| Formula | Space group | Case | Theory | Result |
|---|---|---|---|---|
| Xe | No. 229 | at 0.5 GPa | G0W0+BSE | median energy of the optical transitions 10.88 eV |
| TiSnBr₆ | No. 225 | - | GGA-PBEsol | median energy of the optical transitions 2.628 eV |
| Zn₃BeTeS₃ | No. 160 | Cm site ordering, fraction of unlike pairs = 50% | GGA-PBEsol | median energy of the optical transitions 5.687 eV; energy relative to the R3m order -0.001 meV/atom |
| K2SnBr6 | I4/m | on the lattice of K2GeBr6 | GGA-PBEsol | median energy of the optical transitions 6.880 eV |
| CuAlTiSe4 | I-4 | - | r²SCAN | median energy of the optical transitions 3.224 eV |
| CaIrO3-type MgGeO₃ | - | - | MN15-L | median energy of the optical transitions 12.27 eV |
| PbN₃Br | No. 11 | using the PbN₃Cl cell parameters | G0W0+BSE | median energy of the optical transitions 6.007 eV |
| Bi₄Sr₄K₂RbCs | No. 107 | -1.6% equibiaxial strain in (001) | GGA-PBEsol | median energy of the optical transitions 2.870 eV; energy relative to the unstrained cell 1.735 meV/atom; mean in-plane stress, positive in tension -0.368 GPa |
| ZrSeTe | No. 24 | - | TPSS | median energy of the optical transitions 3.577 eV |
| SiNH₆F | No. 160 | at 0.5 GPa | r2SCAN+D3(BJ) | median energy of the optical transitions 10.84 eV |
| ZnTa2O6 | P42/mnm | +1.5% biaxial strain in the (100) plane | r²SCAN | median energy of the optical transitions 7.097 eV; energy relative to the unstrained cell 4.518 meV/atom; mean in-plane stress, positive in tension 4.365 GPa |
| In₂Mg₂O₅ | No. 194 | - | GGA-PBEsol | median energy of the optical transitions 7.478 eV |